Simulation summary

With r2SCAN, we obtain for tetragonal Cu2MgMnS4 (space group I-42m) a net magnetic moment μ of 0.38 μB per atom.
Calculations on monoclinic Fe3O2F4 (space group Pm) with r2SCAN+U yield a net magnetic moment μ of 0.11 μB per atom.
With r2SCAN, we obtain for monoclinic Ba2Sr3Ga2 (space group C2/m) a worst-axis resistivity scaling figure of merit ρ_0 × λ of 156 ×10⁻¹⁶ Ω m² and a transport spin polarization of -16 %.
With r2SCAN, we obtain for HfPd6Sb (space group P4/mmm) (remark: metallic, and in good metals electrons carry most of the heat) a Pugh's ratio B/G of 2.72, a speed of sound (longitudinal) of 4.63 km s⁻¹, a transverse speed of sound of 2.30 km s⁻¹, an average acoustic velocity of 2.58 km s⁻¹, a Debye temp. of 304 K and a κ_L,min of 0.81 W/(m K).
Calculations on cubic Sr2FeSbO6 (space group Fm-3m) with HSE06 yield a maximum magnitude of the atomic-sphere moment μ(Fe) of 4.04 Bohr magnetons.
With r2SCAN, we obtain for LaRhAl4 (space group Cmcm) a mean Bader effective charge Q_B of La of 1.26 e, a mean Bader effective charge Q_B of Rh of -3.92 e and a mean Bader effective charge Q_B of Al of 0.66 e.
With r2SCAN+rVV10, we obtain for C7H5AlCl2O2 (space group P-1) a C11 of 17.3 GPa, a C12 of 9.7 GPa, a C13 of 5.2 GPa, a C22 of 19.7 GPa, a C23 of 6.4 GPa and a C33 of 21.3 GPa.
Calculations on orthorhombic YCr2Mn10 (space group Cmcm) with r2SCAN yield a net magnetic moment μ of 1.21 μB per atom.